According to HSE06, a thin (010)-oriented layer of Mo3V (slab thickness ca. 9 Å, Miller indices {110} in the underlying cubic lattice, Ta substitution at the outermost V positions) has an E_vac − EF of 4.77 eV.
According to HSE06, neutral Al on the In site (site 2 of 5) in monoclinic Al3In5P7Sb (space group Pm) (calculated in a cell of 32 atoms) has a calculated maximum gap around the Fermi energy of 1.463 eV and a calculated HOMO-LUMO energy gap ΔEHL of 1.463 eV.
At the LDA level, orthorhombic Au2CoMn2NNi3 (space group Fmm2) shows an average DOS within approximately ±0.4 eV of the Fermi level of 0.832 states/eV per atom, a spin polarization near EF of -16.14 % and a maximum local spin moment of 2.943 μB.
At the DD-r2SCANH level, an Al atom occupying a Ge lattice site in tetragonal Ge2N4Si (space group I-42d) (25% Al doping) shows a calculated HOMO-LUMO energy gap ΔEHL of 0.000 eV, a net spin magnetisation per cell of 1 μB and a maximum local spin moment of 0.119 μB.
At the HSE12+SOC level, the (11-20) facet of hexagonal C2GeInSc4 (space group P-6m2) (4.9 Å slab) (remark: doubtful: it includes the strain energy of another functional's geometry) shows an E_surf of 1.61 J m-2.
According to HISS+SOC, a two-dimensional crystal of monoclinic Cl2HTl (space group P2_1/m) (2-layer) has a calculated energy gap of 4.22 eV.
At the r2SCAN+D3(BJ)-ATM level, an Al atom occupying a Ru lattice site in cubic O2Ru (space group Pa-3) (1 of 8 replaced) shows an average DOS within approximately ±0.4 eV of the Fermi level of 0.525 states/eV per atom.
According to r²SCAN, the neutral Mg vacancy in tetragonal MgSc2Zn (space group P4/mmm) (calculated in a cell of 32 atoms) has an average DOS within approximately ±0.4 eV of the Fermi level of 0.896 states/eV per atom.
At the rev-vdW-DF2 level, rhombohedral CSi6 (space group R3m) shows an average DOS within approximately ±0.4 eV of the Fermi level of 0.092 states/eV per atom.
According to HSE06, neutral La on the Pd site (site 2 of 3) in tetragonal InLa2Pd4Zn3 (space group P-4m2) (calculated in a cell of 30 atoms) has an average DOS within approximately ±0.4 eV of the Fermi level of 0.538 states/eV per atom.
According to HSE06, the neutral Ba vacancy (site 1 of 2) in trigonal Ba3Hf2O9Zr (space group P-3m1) (calculated in a cell of 45 atoms) has a calculated maximum gap around the Fermi energy of 4.812 eV, a calculated HOMO-LUMO energy gap ΔEHL of 0.000 eV, a net spin magnetisation per cell of 1.999 μB and a maximum local spin moment of 0.110 μB.
At the r2SCAN+D3(BJ)-ATM level, the (010) surface of Ag2Cu7Al3 (space group Imm2) (5.5 Å film) shows an average DOS within approximately ±0.2 eV of the Fermi level of 0.355 states/eV per atom.
At the r2SCAN+rVV10 level, the neutral Se vacancy (next to 2 Sb and 1 Sc) in a sheet of SbScSe2Te (calculated in a cell of 30 atoms) shows a calculated maximum gap around the Fermi energy of 0.280 eV and a calculated HOMO-LUMO energy gap ΔEHL of 0.280 eV.
At the r²SCAN level, rhombohedral CrGa3Rh4 (space group R-3m) shows a lattice parameter a of 4.262 angstrom and a lattice parameter c of 20.75 angstrom.
At the PBEsol level, a thin (10-10)-oriented layer of AgCl6Tl2V (≈12-Å-thick layer with the outermost Cl substituted by I, indices in the ordered crystal's lattice basis) shows an E_vac − EF of 4.96 eV.
According to r²SCAN, the (010) facet of orthorhombic MoNb3Ru (space group Cmcm) (16.1 Å slab) has a ⟨dNN⟩ of 2.723 angstrom, a z_max − z_min of the slab's atomic positions of 14.24 angstrom and a closest atom–atom distance of 2.681 angstrom.
At the PBEsol level, an Ag atom occupying an Au lattice site in tetragonal As2AuGe (space group I-42d) (1 of 8 replaced) shows a substitution energy of 0.27 eV.
According to HSE06, orthorhombic HfPt2Si2Ta (space group Pmn2_1) has a volume of 15.4 Å³ per atom.
At the HSE06+D3 level, a two-dimensional crystal of orthorhombic F3OV (space group Cmc2_1) (2-layer) shows a conduction band minimum below the vacuum level of 6.04 eV.
At the MACE-MPA-0 (machine-learned potential) level, a neutral B interstitial in PdCo7Si2Ge2 (space group Pm) (24-atom cell, from the pure elements) shows an E_f of 0.96 eV.
At the r²SCAN level, a Pb atom occupying a Sb lattice site (site 1 of 2) in tetragonal BiSb5Sc8 (space group I-4) (1 of 10 replaced) shows a lattice parameter a of 8.767 angstrom, a lattice parameter c of 8.698 angstrom, a ⟨d⟩ from the doped site to its 8 NNs of 3.044 angstrom and a relative change in mean atomic volume of 0.468 %.
At the r²SCAN level, a Rh atom occupying a Sr lattice site in orthorhombic CuO3Sr2 (space group Immm) (1 of 10 replaced) (remark: doubtful: the cells may be in different spin or electronic states, so their differences needn't come from the stated change) shows a substitution energy of 6.02 eV.
According to PBEsol+DMFT, tetragonal FeGa2Mn2Ni2Ru (space group P-4m2) has a maximum dynamically screened moment of a d shell in the paramagnetic state of 3.217 μB and a largest unscreened (instantaneous) d-shell local moment of 3.451 μB.
At the r²SCAN level, the neutral Ba self-interstitial in tetragonal Ba3Fe2O5Te (space group P4/mmm) (calculated in a cell of 33 atoms) (remark: not the ground state) shows an average DOS within approximately ±0.4 eV of the Fermi level of 0.178 states/eV per atom, a spin polarization near EF of -41.98 %, a net spin magnetisation per cell of 27.75 μB and a maximum local spin moment of 3.850 μB.
According to r²SCAN, the (100) facet of monoclinic AgBr2I (space group C2/m) (7.4 Å slab) has a conduction band minimum below the vacuum level of 4.92 eV.
At the r²SCAN level, a Zr atom occupying a Sc lattice site in orthorhombic Sc2Si3 (space group Fdd2) (1 of 12 replaced) shows an average DOS within approximately ±0.4 eV of the Fermi level of 0.345 states/eV per atom.
At the r²SCAN level, orthorhombic Ag2CaSn2 (space group Fmmm) shows a lattice parameter a of 6.399 angstrom, a unit cell dimension b of 6.436 angstrom, a lattice parameter c of 11.91 angstrom, a mass density of 6.678 g/cm^3, a ⟨dNN⟩ of 2.913 angstrom and a Sn–neighbour distance averaged over the 5 closest atoms of 2.772 angstrom.
According to HISS, tetragonal Au4HfMg3 (space group P4/mmm) has a calculated energy gap of 0.00 eV.
At the vdW-DF2 level, neutral interstitial N in orthorhombic Ir4La3P4 (space group Immm) (calculated in a cell of 33 atoms) shows an average DOS within approximately ±0.4 eV of the Fermi level of 0.414 states/eV per atom.
According to r²SCAN, V12Zn3HgN2 (space group I4mm) has a ΔEf of -0.33 eV atom⁻¹.
According to r2SCAN+D3(BJ), rhombohedral HS2Ta (space group R3m) has a direction-averaged hole mass mh (harmonic mean) of 0.869 m0.
At the r2SCAN+D3(BJ)-ATM level, a neutral Te-on-S antisite (site 1 of 2) in Hf3S5Te (space group P31m) (27-atom cell) shows a calculated maximum gap around the Fermi energy of 0.760 eV and a calculated HOMO-LUMO energy gap ΔEHL of 0.760 eV.